{"compound": "Zn(C2H5)2 adsorbed on Ir(111) precovered with 3.1 acac per nm²", "system": "1.61 nm² cell, acac: acetylacetonate", "method": "rev-vdW-DF2", "remark": "this method missed its lab check on clean surfaces; it may split as it lands; an adsorbed state may be short-lived; the layer has a lower arrangement that the search missed; the search may have missed a lower arrangement of the layer; the clean surface's cell may differ in width; it binds differently on the clean surface", "ΔΔE_ads vs. clean surface (positive = weaker binding) [eV]": 1.41}
{"compound": "atomic O adsorbed on Ru(10-15) precovered with 0.6 cymene per nm²", "system": "1.69 nm² cell, cymene: p-cymene", "method": "RPBE//rev-vdW-DF2", "remark": "the same calculation in rev-vdW-DF2 missed its lab check on clean surfaces; the search may have missed a lower arrangement of the layer; the clean surface's cell may differ in width", "ΔΔE_ads vs. clean surface (positive = weaker binding) [eV]": -0.08}
{"compound": "SiHI2 adsorbed on Si-terminated tetragonal MoSi2(112) precovered with 4.0 N(CH3)2 per nm²", "system": "1.24 nm² cell", "method": "r2SCAN+rVV10//rev-vdW-DF2", "remark": "the same calculation in rev-vdW-DF2 missed its lab check on clean surfaces; the surface itself rearranges; an adsorbed state may be short-lived", "ΔΔE_ads vs. clean surface (positive = weaker binding) [eV]": 1.18}
{"compound": "SiH3SiH2SiH2 adsorbed on Si-terminated CoSi2(111) precovered with 3.4 (EtCp) per nm²", "system": "1.49 nm² cell", "method": "r2SCAN+rVV10//rev-vdW-DF2", "remark": "the same calculation in rev-vdW-DF2 missed its lab check on clean surfaces; a pose with a barely broken bond is lower; an adsorbed state may be short-lived; the layer has a lower arrangement that the search missed; the clean surface was searched harder than the layer; the clean surface's cell may differ in width", "ΔΔE_ads vs. clean surface (positive = weaker binding) [eV]": 1.05}
{"compound": "SiHCl2 adsorbed on Ni/Si-terminated NiSi(111) precovered with 1.9 Me-amd per nm²", "system": "1.54 nm² cell, Me-amd: N,N'-dimethylacetamidinate", "method": "optB88-vdW//rev-vdW-DF2", "remark": "the same calculation in rev-vdW-DF2 missed its lab check on clean surfaces; the layer rearranges into a higher form than its reference, and a lower one may exist; the search may have missed a lower arrangement of the layer; the clean surface's cell may differ in width", "ΔΔE_ads vs. clean surface (positive = weaker binding) [eV]": -0.15}
{"compound": "SiCl4 adsorbed on Ni-terminated δ-Ni2Si(100) (axes b < a < c) precovered with 15.3 Si per nm²", "system": "1.05 nm² cell", "method": "rev-vdW-DF2", "remark": "this method missed its lab check on clean surfaces; it binds differently on the clean surface", "ΔΔE_ads vs. clean surface (positive = weaker binding) [eV]": 0.48}
{"compound": "N2 adsorbed on Mo(110) precovered with 1.1 PhMe per nm²", "system": "supercell area of 1.75 nm²", "method": "rev-vdW-DF2", "remark": "this method missed its lab check on clean surfaces; the clean surface's cell may differ in width", "ΔΔE_ads vs. clean surface (positive = weaker binding) [eV]": -0.02}